- gas-phase reaction InEt3 + HF → InEt2F + C2H6: PBE0-D3(BJ) (remark: not checked against measurements) reaction enthalpy at 298 K -121.4 kJ mol⁻¹, entropy of reaction at 298 K and 1 bar 7 J/(mol K)